| Crystal | Space group | Case | Functional | Remark | Result |
|---|---|---|---|---|---|
| Ga2PSb | R3m | on the lattice of Ga2PAs | PBEsol | doubtful | N(E) within ~0.2 eV of EF 0.025 states/eV per atom |
| CoAl (cobalt monoaluminide) | P213 | -0.5% uniaxial deformation along [001] | PBE | - | N(E) within ~0.2 eV of EF 0.786 states/eV per atom; E_strain 0.200 meV atom⁻¹; uniaxial stress σ (positive in tension) -1.254 GPa |